Computed values

Calculations on the reaction N-H* + MoO2Br2 → N-MoO2Br* + HBr at a full inhibitor layer of acetylacetone (enol) (bound by Hacac + NH2* → C5H7O2* + NH3; 3.4 per nm²), less one molecule per cell, on a-Si3N4 with an areal density of 4.3 per nm² for NH2 and 4.3 per nm² for NH (1.16 nm² surface unit cell) with r²SCAN+rVV10 (remark: not checked against measurements; from a constrained structure, not a true saddle; its edge-sharing tetrahedra may be unusually reactive; one patch of a glass that a learned potential made; the products lie above the transition state; the slab has a lower form) yield a transition-state energy (relative to the separated reactants) of 0.09 eV and a shift of the transition-state energy by the inhibitor (inhibited less uninhibited surface, each at its best site) of 0.91 eV.
Calculations on an O atom (bonded to 1 In and 3 Zn; 3.22 Å from the defect) at an O vacancy (charge 0; the missing O was bonded to 3 In and 1 Zn; nearest metals In at 2.0 Å, In at 2.0 Å, In at 2.7 Å, Zn at 2.7 Å and Zn at 2.9 Å) in amorphous In-Zn-O with In:Zn = 1:3 with HSE06 on r²SCAN geometries (remark: such values missed their lab check; a learned potential made the glass; it may ionize in a larger cell) yield a quadrupole coupling C_Q of ¹⁷O of 4.50 MHz.
Calculations on the gas-phase conversion of Ru(trimethylenemethane)(CO)2 to RuH(NH2)(trimethylenemethane)(CO)2 by oxidative addition of NH3 (tmm: trimethylenemethane) with PBE0-D3(BJ)//ωB97X-D3(BJ) (remark: the same calculation in ωB97M-V missed its lab check on transition metals' reaction enthalpies; a species has a lower, rearranged form) yield a reaction enthalpy at 298 K of 87.5 kJ/mol.
Calculations on wurtzite GaN with Sc on 16.7% of the cation sites ((0001) film at -2% biaxial strain, one quasi-random Ga40Sc8N48 cell) with GGA-PBEsol (remark: the same calculation in r2SCAN+rVV10 missed its lab check) yield an optical permittivity perpendicular to c of 5.95 and an optical permittivity along c of 6.23.
Calculations on a Pt_{i} center in 4H-silicon carbide (spin state with total moment 0 μB for defect charge +2 and 1 μB for defect charge +1) with DD-r²SCAN (remark: from an extrapolated curve; such barriers missed their lab check, and real ones can be far lower) yield a classical capture barrier from the configuration-coordinate curves (hole capture at charge +1) of 0.00 eV.
With B3LYP-D4/C-PCM, we obtain for the second intermediate in the aqueous cleavage of the Si-O bond of Si(OH)3-OGe(OH)3 (a cluster model of SiGe's oxide) by HF2⁻ (3 further explicit waters, etchant at 1 mol/L, associative path; at this point: adduct) a Si-O distance (bond to the leaving group) of 2.017 Å, a Si-F distance (new bond) of 1.676 Å and an angle between the new bond and the bond to the leaving group of 176 degrees.
With CCSD(T)//ωB97X-D3(BJ), we obtain for the gas-phase DI process e⁻ + HfF2(NH3) → 2e⁻ + HfF2⁺ + NH3 (remark: not checked against measurements; the spin-orbit correction may lower a closed shell slightly too much) a thermochemical threshold energy at 0 K of 8.71 eV.
With PBEsol ΔSCF on r²SCAN+rVV10 geometries, we obtain for a surface Si atom (bonded to 4 Ni and Si, and to Cl of the adsorbate; 0.1 Å above the adsorbate-free surface's top heavy atom; one of 2 alike) beside intact adsorbed SnCl4 on bare NiSi(010), in the setting Pnma, whose b is the shortest axis (coverage 0.89 per nm²) (remark: its lab check passed, but had no case like this; the thin slab distorts; the surface is metastable, as it has a lower form; partly dissociated, with a bond stretched by over 18%; at best metastable, as a reacted form is lower) a core-level Si 2p3/2 binding energy (from the Fermi level, calibrated to one measured line) of 100.07 eV and a core-level Si 2p3/2 binding-energy shift (relative to the substrate's own line) of 0.31 eV.
Calculations on a single In dopant replacing a host atom 4.6 Å under the Mo(100) surface with r²SCAN+rVV10 on rescaled rev-vdW-DF2 geometries (remark: the same calculation in rev-vdW-DF2 missed its lab check on pure metals) yield a substitution energy (In taken from gaseous InH3 minus 3/2 H2, Mo returned to solid Mo) of -0.79 eV.
With HISS, we obtain for N occupying the oxygen site in amorphous 2:3:1 In-Ga-Zn oxide (O site originally coordinated by two Ga at 1.87 and 2.04 Å and two In at 2.26 and 2.41 Å) (remark: a learned potential made the glass; not checked against measurements, and a related check on crystals missed; a single hole may be bound too weakly; one site in one model; may include the glass's own relaxation) a transition level below conduction band (+1/0) of 1.83 eV, a transition level below conduction band (0/-1) of 1.61 eV, a transition level above valence band (+1/0) of 1.79 eV and a transition level above valence band (0/-1) of 2.01 eV.
With HSE06 on r²SCAN+rVV10 geometries, we obtain for Sr-substituted Pbca HfO2 (antipolar orthorhombic), Sr/(all cations) = 3.12%, compensating O vacancy site fraction = 1.56% (epitaxially strained to the (001) plane of the polar phase at -2% biaxial strain, in its own lowest-energy orientation, single Hf31SrO63 SQS) (remark: not checked against measurements) a highest filled level relative to the polar Pca21 film's (aligned at the anions) of -0.10 eV and a lowest empty level relative to the polar Pca21 film's (aligned at the anions) of 0.39 eV.
Calculations on In-substituted wurtzite AlN (8.33% cation-site substitution) ((0001) thin film under -1% biaxial strain, one quasirandom Al44In4N48 supercell) with r²SCAN (remark: not checked against measurements) yield a lattice constant a of 3.111 Å and a lattice constant c of 5.072 Å.
Calculations on gas-phase AlH2(SH) fragmenting into AlH(SH) and atomic hydrogen with r²SCAN-D4//ωB97X-D3(BJ) (remark: not checked against measurements) yield a bond dissociation energy at 0 K of 3.38 eV.
Calculations on the gas-phase reaction TiCp(OMe)3 + H2O → TiCp(OH)(OMe)2 + MeOH with ωB97M-V//PBE0-D3(BJ) (remark: not checked against measurements) yield a reaction enthalpy at 298 K of 9.2 kJ/mol, a Gibbs energy of reaction at 298 K and 1 bar of 7 kJ/mol, a Gibbs energy of reaction at 500 K and 1 bar of 4 kJ/mol and a Gibbs energy of reaction at 700 K and 1 bar of 0.0 kJ/mol.
Calculations on hydroxyl-terminated anatase TiO2(001) (4.7 μ1-OH nm⁻²) after HF adsorption at 3.1 nm⁻² (surface unit cell of 1.28 nm²) with HSE06//r²SCAN+rVV10 yield a shift of the vacuum level from the unmodified surface (against the potential deep in the slab) of -0.14 eV.
With ωB97M-V/SMD//B3LYP-D4, we obtain for the second transition state for Si–Ge bond breaking in SiGe etching by liquid water (cluster model Si(GeH3)2F-GeH3) (3 further explicit waters, in pure water, associative path; at this point: Si-Ge breaks) a Si-Ge Wiberg bond order (bond to the leaving group) of 0.10, an intrinsic atomic orbital charge on the central Si of 1.15 e and an intrinsic atomic orbital charge on the leaving Ge of -0.37 e.
With r²SCAN, we obtain for an O atom (bonded to 2 In and 1 Ga; 2.82 Å from the defect) at an O vacancy (charge +2; the missing O was bonded to 1 In, 1 Ga and 1 Zn; nearest metals In at 1.7 Å, Zn at 2.1 Å, Zn at 3.0 Å, Ga at 3.1 Å and Ga at 3.4 Å) in a-InGaZnO4 (remark: such values missed their lab check; a learned potential made the glass; includes a lasting rearrangement of the glass) a quadrupole coupling C_Q of ¹⁷O of 2.63 MHz and a field-gradient asymmetry η of 0.44.
With r²SCAN+rVV10, we obtain for the reaction Hf(NMe2)4 → Hf(NMe2)3* + NMe2* (Hf(NMe2)4 = tetrakis(dimethylamido)hafnium) at a full inhibitor layer of trichloro(propyl)silane (bound by Si(nPr)Cl3 → SiC3H7Cl2* + Cl*; 2.0 per nm²) on clean copper (111) surface (1.48 nm² surface unit cell) (remark: the inhibitors move aside, over an unknown barrier) a Bader charge of the reacting Cu atom at the transition state of 0.22 e, a Bader charge of the reacting Hf atom at the transition state of 2.38 e and a Bader charge of the reacting N atom at the transition state of -1.08 e.
With PBEsol on rescaled r²SCAN geometries, we obtain for a free-standing 1.21 nm diameter [2-1-10] nanowire of WC (P-6m2) (32 atoms per repeat, as W16C16) (remark: this method missed its lab check on elements' work functions) a work function of 4.75 eV.
Calculations on a free pair of neutral vanadium and indium atoms (lowest-lying state found, measured from the free-atom dissociation limit) with scalar-relativistic ωB97M-V (remark: not checked against measurements) yield an interaction energy (0.25 Å apart) of 11466.5 eV, an interaction energy (0.3 Å apart) of 7400.3 eV, an interaction energy (0.35 Å apart) of 4982.0 eV, an interaction energy (0.4 Å apart) of 3484.6 eV, an interaction energy (0.45 Å apart) of 2516.9 eV and an interaction energy (0.5 Å apart) of 1869.6 eV.
Calculations on the gas-phase dissociative ionization e⁻ + SnF2(OH)2 → SnF(OH)2⁺ + F + 2 e⁻ with CCSD(T)//ωB97X-D3(BJ) (remark: not checked against measurements) yield a thermochemical threshold energy at 0 K of 13.49 eV.
With ωB97M-V without VV10//ωB97X-D3(BJ), we obtain for gaseous GaHBr (name: bromohydridogallium) (remark: not checked against measurements) a mean static electronic polarizability of 8.60 Å³.
Calculations on a Li_{In} center in bixbyite indium oxide (Ia-3) (indium site having 6 oxygen neighbours, mean distance 2.19 Å, excess of spin-up over spin-down worth 1 μB at charge -1 and 0 μB at charge -2) with r²SCAN (remark: one charge is never the lowest (negative U); from an extrapolated curve; such values missed their lab check) yield a relaxation energy (charge -1, from the geometry of charge -2) of 0.44 eV and a Huang Rhys factor (charge -1, from the geometry of charge -2) of 13.
With HSE, we obtain for Si on Hf's site in monoclinic HfO2 (P21/c) (charge +1, spin 1/2, about C1 symmetry, nucleus: O with 3 Hf at 2.04 to 2.14 Å, 2.71 Å from the atom with the most spin) an isotropic ¹⁷O hyperfine coupling a of -5.54 MHz, an axial ¹⁷O hyperfine coupling b (A∥ = a + 2b) of -5.20 MHz, a quadrupole coupling eQVzz/h of ¹⁷O of 0.63 MHz, a field-gradient asymmetry η of 0.87, a net spin on the atom (in its Voronoi cell) of 0.029 electrons and a net s spin on the atom (in its PAW sphere) of 0.001 electrons.